Computed values

formula & theory & closest atomic contact across the interface [Å] \\
\hline
trigonal SrMg$_{2}$As$_{2}$(0001)/rhombohedral LaAlO$_{3}$(01-12) stack & r2SCAN+rVV10 & 1.91 \\